Computed values

Compound	Symmetry	System	Functional	Remark	Result
GaInSe2	I4cm, #108	-	rev-vdW-DF2	-	electronic density of states near the Fermi level (within about 0.2 eV) 0.130 states/eV per atom; relative total energy (P3m1 phase taken as zero) 0.25 meV/atom
Al2AsP	P3m1, #156	-	optB88-vdW	doubtful: it includes the strain energy of another functional's geometry	formation energy per atom -0.66 eV per atom
WMoO5	I4mm	-	LDA	doubtful: it includes the strain energy of another functional's geometry	formation energy per atom -2.15 eV per atom
Ru	Im-3m	-	r2SCAN	-	electronic density of states near the Fermi level (within about 0.2 eV) 1.839 states/eV per atom; average Fermi velocity 3.923 10⁵ m/s
HfN4Zr3	C2/m, #12	-3% uniaxial strain along [100]	PBE	-	cell volume per atom 11.9 Å³ per atom
Dy3Mn2Sn9	Immm	-	PBE	-	unit-cell edge length a 4.307 angstrom; length of lattice vector b 12.80 angstrom; lattice constant c 12.86 angstrom
Ag2F4MnO	Cmcm, #63	-	PBE+U	-	magnetic moment 0.54 μB per atom
Ca2TiSnO6	P4/mmm	-	RPBE	doubtful	harmonic average of the effective mass of holes over crystal directions 1.183 m₀
HfO6Zr2	C2, #5	-	PW91	-	computed band gap Eg 4.63 eV
HfNbO4	P21/m, #11	-	PBE	-	electronic density of states near the Fermi level (within about 0.4 eV) 0.349 states/eV per atom
Ge3Sn	P-3m1, #164	+4.5% biaxial strain in the (0001) plane	r2SCAN	-	lowest optical phonon frequency at Γ (imaginary shown as negative) 40.22 cm⁻¹
CoPd3Si8	R-3m, #166	-	PET-OMat-S (machine-learned potential)	doubtful: it relaxed to a cell whose proportions differ from the given one's by over 8%	bulk modulus B 132 GPa